* low-density amorphous structure of InGaZnO4 at 5.53 grams per cubic centimetre, metal with the most spin at an O vacancy holding one H (charge 0; with one electron trapped on metals): LAK on r2SCAN geometries (remark: not checked against measurements; a learned potential made the glass; the isotropic part lacks core polarization; such forms are almost never the stable ones; most sites may ionize in a larger cell; some sites aren't minima in HSE06) isotropic ¹¹⁵In hfcc, mean across 21 sites where it is In 4929 MHz, lowest ¹¹⁵In Fermi contact hyperfine coupling over 21 sites where the metal in question is In 2350 MHz, isotropic part of the ¹¹⁵In hyperfine tensor (highest across 21 sites where the atom concerned is In) 9100 MHz, scatter (1σ) of the isotropic ¹¹⁵In hyperfine coupling over 21 sites where that is In 1739 MHz, a_iso(¹¹⁵In), mean of 8 sites with 4 O bonded 4580 MHz
* a-InZnO (In:Zn = 2:1), In atom (neighbours O at 2.02, 2.10 and 2.30 Å; H at 1.90 Å; nearest metal In at 3.06 Å; 1.77 Å from the defect) at an O vacancy holding one H (charge 0; as H on metal; the missing O was bonded to 3 In; nearest metals In at 1.8 Å, In at 2.3 Å, In at 2.3 Å, Zn at 3.1 Å and In at 3.5 Å): r2SCAN meta-GGA (remark: not checked against measurements; a learned potential made the glass; it may ionize in a larger cell; this method's Ga and In couplings were 30 to 70% too small in two measured radicals; the isotropic part lacks core polarization; this form is never the stable one in HSE06) ¹¹⁵In isotropic hyperfine coupling constant 787 MHz, ¹¹⁵In HFCC (smallest-magnitude principal component) 724 MHz, ¹¹⁵In hyperfine coupling tensor principal component (intermediate in magnitude) 734 MHz, ¹¹⁵In hyperfine interaction along the principal axis of strongest coupling 904 MHz
* amorphous 2:3:1 indium-gallium-zinc oxide, In atom (neighbours O at 2.05, 2.07, 2.18 and 2.29 Å; nearest metal Zn at 3.18 Å; 2.23 Å from the defect) with the most spin in its sphere at an O vacancy with one H 3.4 Å away (charge 0; as H on metal; the missing O was bonded to 2 In and 2 Ga; the metals nearest to the vacant site are In at 2.2 Å, In at 2.3 Å, Zn at 2.4 Å, In at 2.7 Å and Ga at 3.2 Å): r2SCAN meta-GGA (remark: not checked against measurements; a learned potential made the glass; this method's Ga and In couplings were 30 to 70% too small in two measured radicals; the isotropic part lacks core polarization; this form is never the stable one in HSE06) ¹¹⁵In isotropic hyperfine coupling constant 2586 MHz, ¹¹⁵In HFCC (smallest-magnitude principal component) 2531 MHz, ¹¹⁵In hyperfine coupling tensor principal component (intermediate in magnitude) 2535 MHz, ¹¹⁵In hyperfine interaction along the principal axis of strongest coupling 2690 MHz